First-principles data

PBEsol on r2SCAN+rVV10 geometries run on unsupported 8-cation-layer (101) slab cleaved from ferroelectric o-HfO2 (Pca21), polar axis: c, adsorbate: O as peroxide, atoms added per face per cell: 3, cell area: 36 Å² (remark: not checked against measurements; it may have no barrier to the lower form; only metastable) finished: vacuum level step across the film (positive-polarization side minus negative-polarization side) = -2.61 eV
r2SCAN on r2SCAN+rVV10 geometries run on unsupported 8-cation-layer (101) slab cleaved from ferroelectric o-Hf0.5Zr0.5O2 (Pca21), Ps along c, interleaved Hf and Zr atomic layers, H⁺(ads) on the negative surface and OH⁻(ads) on the positive, 1 each per 37 Å² cell (remark: not checked against measurements; sensitive to the arrangement of H) finished: vacuum level step across the film (positive-polarization side minus negative-polarization side) = 0.15 eV
LDA on r2SCAN+rVV10 geometries run on unsupported 8-cation-layer (011) slab cleaved from ferroelectric o-ZrO2 (Pca21), polar along c, 1 × (2 N in place of 3 O) on each face of the 38 Å² cell (remark: not checked against measurements; it may have no barrier to the lower form; only metastable) finished: vacuum level step across the film (positive-polarization side minus negative-polarization side) = -0.90 eV